DFT results

1. Ta₃Mn₃Ir₃AlTl₂ [Imm2, orthorhombic]: SevenNet-0 (machine-learned potential) shear modulus (Hill average) 28.41 GPa, Young's modulus (Hill average) 80.36 GPa, highest zone-centre vibration of the computed cell 368.9 cm⁻¹, energy of mixing from TaMnIrAl and TaMnIrTl in the F-43m structure -14.94 meV/atom, Poisson's ratio (Hill average) 0.414, longitudinal speed of sound in a polycrystal 3.613 km/s